Compound & Space group & Case & Functional & Remark & Surface energy [J/m2] & lab value \\
\hline
IrCo2Al & #71 & (010) surface plane, 4.1-Å-thick slab & PBE & doubtful: it includes the strain energy of another functional's geometry & 1.9 & - \\
OsRuAl4 & #12 & (110) surface plane, 11.8-Å-thick slab & LDA & doubtful: it includes the strain energy of another functional's geometry & 2.6 & - \\
Cd4SSeTe2 & #8 & (010) surface plane, 11.0-Å-thick slab & MACE-MPA-0+D3(BJ) (machine-learned potential) & - & 0.3 & - \\
HfZr & #187 & (11-20) surface plane, 4.8-Å-thick slab & PBE & - & 1.7 & - \\
θ-alumina & #12 & (001) surface plane, 5.5-Å-thick slab & PBE+D3(BJ) & doubtful: it includes the strain energy of another functional's geometry & 1.4 & Al2O3 (phase not stated): mean surface energy = 0.905 J/m² (face) \\
4H-copper & #194 & (0001) surface plane, 14.5-Å-thick slab & EAM (force field) & - & 1.2 & Cu (Fm-3m): mean surface energy = 1.65 J/m² \\
MgHgS2 & #123 & (110) surface plane, 16.3-Å-thick slab & r2SCAN & - & 0.3 & - \\
tin dioxide & #87 & (100) surface plane, 16.0-Å-thick slab & rigid-ion Morse (force field) & - & 1.3 & - \\
TaNbN2 & #187 & (11-20) surface plane, 4.4-Å-thick slab & PET-OMAD-S (machine-learned potential) & - & 3.0 & - \\
AgSe & #216 & (110) surface plane, 4.2-Å-thick slab & PBE & - & 0.2 & - \\
face-centered cubic nickel & - & (001) surface plane, 12.1-Å-thick slab & PET-OMat-S (machine-learned potential) & - & 2.4 & Ni (Fm-3m): mean surface energy = 2.28 J/m² \\
AuIn4 & C2/m & (100) surface, 9.1 Å film & rSCAN & doubtful: it includes the strain energy of another functional's geometry & 0.4 & - \\